Computed values

Q: What does a collision-limit estimate on CCSD(T)//PBE0-D3(BJ) with Lindemann falloff give for the gas-phase reaction IrO2 → IrO + O (remark: not checked against measurements; the program warned about an electronic state; spin-orbit coupling is treated only roughly)?
A: The lg(k_upper / s⁻¹) at 300 °C, 100 Pa of N2 is -40.3.